compound & symmetry & case & method & remark & result \\
\hline
scrutinyite (PbO2) & - & +2.4% [001]/[100] shear strain & r2SCAN meta-GGA & - & E_strain 1.337 meV per atom; τ_shear 1.302 GPa \\
Cd3HgSb4As4 & R3m & +4.5% biaxial strain parallel to (0001) & r2SCAN meta-GGA & doubtful & E_strain 23.74 meV per atom \\